With r2SCAN, we obtain for Ba2Au2Ge (C2/m) a Ba-5d N(EF) per eV per Ba atom of 0.31, an Au-5d N(EF) per eV per Au atom of 0.066, a Ge-4s N(EF) per eV per Ge atom of 0.009 and a Ge-4p N(EF) per eV per Ge atom of 0.75. With r2SCAN, we obtain for HfZn2Ga2 (Cmcm) a Hf-5d N(EF) per eV per Hf atom of 0.69, a Zn-3d N(EF) per eV per Zn atom of 0.008, a Ga-4s N(EF) per eV per Ga atom of 0.022 and a Ga-4p N(EF) per eV per Ga atom of 0.17. With r2SCAN, we obtain for CrNbHf (Imma) a Hf-5d N(EF) per eV per Hf atom of 0.88, a Nb-4d N(EF) per eV per Nb atom of 0.66 and a Cr-3d N(EF) per eV per Cr atom of 0.65. With r2SCAN, we obtain for AuCu4Y (F-43m) an Y-4d N(EF) per eV per Y atom of 1.00, a Cu-3d N(EF) per eV per Cu atom of 0.19 and an Au-5d N(EF) per eV per Au atom of 0.039. Calculations on AgPd14Mg (Amm2) with r2SCAN yield a Pd-4d N(EF) per eV per Pd atom of 1.09 and an Ag-4d N(EF) per eV per Ag atom of 0.082. With r2SCAN, we obtain for Sn4Pt2Sr (Pnma) a Sr-4d N(EF) per eV per Sr atom of 0.24, a Pt-5d N(EF) per eV per Pt atom of 0.34, a Sn-5s N(EF) per eV per Sn atom of 0.17 and a Sn-5p N(EF) per eV per Sn atom of 0.34. With r2SCAN+rVV10, we obtain for MoTa2Se6 (C2/m) a Ta-5d N(EF) per eV per Ta atom of 0.35, a Mo-4d N(EF) per eV per Mo atom of 0.68 and a Se-4p N(EF) per eV per Se atom of 0.19. With r2SCAN, we obtain for SnRuCo2Sc4 (R-3m) a Sc-3d N(EF) per eV per Sc atom of 0.28, a Co-3d N(EF) per eV per Co atom of 0.14, a Ru-4d N(EF) per eV per Ru atom of 0.090, a Sn-5s N(EF) per eV per Sn atom of 0.013 and a Sn-5p N(EF) per eV per Sn atom of 0.057.